- gamma-nickel: PBEsol bulk modulus 226 GPa [measured: bulk modulus 186 GPa (fcc)]
- Al3As2P (Imm2): PBE+D3 bulk modulus 75 GPa
- ordered Na0.25K0.75H (Pmmm): PBE bulk modulus 15 GPa
- TiNiSi (F-43m): PET-OMat-S (machine-learned potential) bulk modulus 139 GPa
- Ag5Br2P (R-3m): MACE-MPA-0 (machine-learned potential) bulk modulus 38 GPa
- CoFe6Mo (P-6m2): MACE-MPA-0 (machine-learned potential) bulk modulus 81 GPa
- InO3Sc (R-3c): SevenNet-0 (machine-learned potential) bulk modulus 145 GPa
- AgMo7 (C2/m): EAM (force field) bulk modulus 214 GPa
- AuMn2NiPb2 (R3m): PET-OMat-S (machine-learned potential) bulk modulus 74 GPa
- YScN2 (P4/mmm): LDA bulk modulus 198 GPa
- Zn2TeSe (P3m1): MACE-MPA-0 (machine-learned potential) bulk modulus 48 GPa
- Rb (rubidium) (Im-3m): LDA bulk modulus 7 GPa [measured: bulk modulus 2.5 GPa (bcc)]
- CaSO4 (Pmn21): PBEsol bulk modulus 52 GPa [measured: CaSO4 (anhydrite, Cmcm): bulk modulus 54 GPa]
- ordered PbSe0.75S0.25 (Pm-3m): optB88-vdW bulk modulus 51 GPa
- SbSnV6 (Pm-3): PET-OMat-S (machine-learned potential) bulk modulus 153 GPa
- Au (gold) (Fm-3m): RPBE bulk modulus 122 GPa [measured: bulk modulus 173.5 GPa (fcc, 298 K)]
- Al2LaLuO6 (P4/mmm): SevenNet-l3i5 (machine-learned potential) bulk modulus 200 GPa
- HfSTe (R3m): PBE+D3(BJ) bulk modulus 33 GPa
- LiLu4S8Sc (F-43m): PET-OMat-S (machine-learned potential) bulk modulus 58 GPa
- Sr2RuNbO6 (P4/mmm): SevenNet-0 (machine-learned potential) bulk modulus 158 GPa
- AgMo (P-6m2): MACE-MPA-0 (machine-learned potential) bulk modulus 152 GPa
- rocksalt yttrium antimonide: r²SCAN bulk modulus 64 GPa [measured: bulk modulus 58 GPa]
- Li2O6SbTa (R-3): PBE bulk modulus 147 GPa
- 2H-aluminum phosphide: SevenNet-l3i5 (machine-learned potential) bulk modulus 85 GPa [measured: AlP (F-43m): bulk modulus 95 GPa]
- Ge2PbSi (P-4m2): PET-OMat-S (machine-learned potential) bulk modulus 48 GPa
- Cd6S5Se (P3m1): PBEsol bulk modulus 59 GPa
- Mg3OSn (Pm-3m): PBE bulk modulus 70 GPa
- ordered Cs0.5Rb0.5H (P4/mmm): vdW-DF-C09 bulk modulus 16 GPa
- SnSi5 (P3m1), on the lattice of GeSi5: PET-OMat-S (machine-learned potential) bulk modulus 102 GPa
- LiPt2In3 (R3m): PET-OMat-S (machine-learned potential) bulk modulus 75 GPa
- hcp Al (P63/mmc), started as hcp: EAM (force field) bulk modulus 66 GPa [measured: Al (Fm-3m): bulk modulus 72 GPa (298 K)]
- B3N2P (Imm2): PET-OMAD-S (machine-learned potential) bulk modulus 265 GPa